First-principles data

With GGA-PBE, we obtain for ScZrNi (P4/mbm) a heat of formation of -0.3 eV atom⁻¹.